TaNbC (P3m1)
functional: DFT (PBEsol)
remark: doubtful: it includes the strain energy of another functional's geometry
formation energy: -0.61 eV/atom

BiSbSe2Te, 2D sheet, bilayer, 180° twist, Se on top of Se
functional: HSEsol
computed band gap: 1.12 eV

BiSbSeTe2, 2D sheet, two monolayers stacked with a 180° twist, tellurium above selenium
functional: PBEsol+D3
computed smallest direct gap: 0.540 eV

MgVAsP (P-3m1), 4 + 4 superlattice
functional: DFT (PBE)
volume: 17.1 Å³/atom

tetragonal Ca2TeSe (P4/nmm, No. 129), superlattice period 4 + 4
functional: DFT (PBE)
hole mass (harmonic mean over directions): 0.367 m_e

SnSe2, sheet
functional: DFT (LDA)
electron affinity: 5.45 eV

Bi2Se3, sheet, two layers, turned 180°, Se over Bi
functional: PBE+D4
ionization energy: 5.65 eV

monoclinic AgAuNb2Sc2 (Cm, No. 8)
functional: DFT (PBE)
computed band gap: 0.00 eV

tetragonal PbHgCs2F6 (P4/mmm, No. 123), superlattice period 2 + 2
functional: DFT (PBE)
density: 5.940 g/cm³
mean distance to the nearest neighbour: 2.549 Å
lattice constant a: 4.813 Å
lattice constant c: 19.01 Å
mean distance from Pb to its 6 nearest neighbours: 2.431 Å
mean distance from Hg to its 6 nearest neighbours: 2.364 Å

GeC3 (P-4m2)
functional: DFT (PBEsol)
volume: 8.7 Å³/atom

Al2TeSe, 2D sheet
functional: PBEsol+D3(BJ)
remark: doubtful
ionization energy: 5.23 eV

trigonal Sn2ZrHfS6Se2 (P3m1, No. 156), superlattice period 2 + 2
functional: SevenNet-l3i5+D3(BJ) (machine-learned potential)
formation energy: -1.01 eV/atom

Ni2GeSi (P21)
functional: DFT (PBE)
volume: 12.4 Å³/atom

platinum diselenide, 2D sheet, 2L, θ = 0°, Se aligned over a deeper Se atom
functional: DFT (PBE)
computed band gap: 0.26 eV

vacancy-ordered double perovskite cesium hexabromostannate (Fm-3m, No. 225)
functional: DFT (PBEsol)
volume: 35.1 Å³/atom

trigonal WZrN2 (P-3m1, No. 164), superlattice period 1 + 1
functional: DFT (PBEsol)
formation energy: -0.98 eV/atom

platinum disulfide, 2D sheet, bilayer, 180° twist, S on top of S
functional: PBE+D3(BJ)
electron affinity: 4.65 eV

orthorhombic BST50 (Pmma, No. 51), superlattice period 2 + 2
functional: DFT (LDA)
computed band gap: 1.72 eV
experimental value: Ba0.5Sr0.5TiO3 (alloy, Pm-3m): optical gap = 3.05 eV (film, spin-coated at 5500 rpm on Si(100), annealed 850 C, reflectance Tauc plot)

CoRh (P4/mmm), 1 + 1 superlattice
functional: PET-OMat-S (machine-learned potential)
shear modulus (Hill average): 118.8 GPa
Young's modulus (Hill average): 225.3 GPa
Poisson's ratio (Hill average): -0.051
longitudinal speed of sound in a polycrystal: 4.556 km/s
transverse speed of sound in a polycrystal: 3.299 km/s
elastic Debye temperature: 459.5 K

orthorhombic BiLaK (Imm2, No. 44)
functional: DFT (PBEsol)
lattice constant a: 4.734 Å
lattice constant b: 5.187 Å
lattice constant c: 17.77 Å
density: 5.889 g/cm³
mean distance to the nearest neighbour: 3.351 Å
mean distance from Bi to its 9 nearest neighbours: 3.500 Å

tin disulfide, 2D sheet, bilayer, 180° twist, S on top of S
functional: DFT (LDA)
electron affinity: 5.65 eV

monoclinic Ti2ZrHfO8 (P21, No. 4), superlattice period 2 + 2
functional: MACE-MPA-0 (machine-learned potential)
volume: 11.6 Å³/atom

rhombohedral TaLi2SbS6 (R3, No. 146), superlattice period 1 + 1
functional: PET-OMat-S (machine-learned potential)
volume: 19.9 Å³/atom

Sb2SSeTe, 2D sheet
functional: r2SCAN+D3(BJ)
remark: doubtful
ionization energy: 5.96 eV

cubic perovskite barium germanate (Pm-3m, No. 221)
functional: MACE-MPA-0 (machine-learned potential)
formation energy: -2.20 eV/atom

GaSe, sheet
functional: DFT (LDA)
electron affinity: 3.87 eV

ZrIn (Pnma)
functional: LAK
density of states within about 0.4 eV of the Fermi level: 0.634 states/eV per atom

Li2Ag3Au3 (P-3m1), 2 + 2 superlattice
functional: RPBE
remark: doubtful: it includes the strain energy of another functional's geometry
formation energy: -0.22 eV/atom

WTe2, sheet
functional: rev-vdW-DF2
formation energy: 0.06 eV/atom

SbAlNAs (P3m1)
functional: MACE-MPA-0 (machine-learned potential)
volume: 20.4 Å³/atom

trigonal lanthanum yttrium oxide (P-3m1, No. 164), superlattice period 2 + 2
functional: DFT (PBEsol)
static dielectric constant: 24.4
experimental value: LaYO3 (Pnma): static permittivity = 29 (film, La2O3 and Y2O3 combined 1:1)

Ruddlesden–Popper Ta2SrLi2O7 (I4/mmm, No. 139)
functional: DFT (PBEsol)
formation energy: -2.89 eV/atom